Calculations on the reaction Mn* + CO(g) → Mn(CO)* at a top Mn atom (originally bonded to 5 Cl) on (101̄4) MnCl₂ surface (1.58 nm² slab cell) with HSE06-D3(BJ)//r²SCAN+rVV10 (remark: not checked against measurements) yield a reaction energy of the ligand's uptake of -0.37 eV.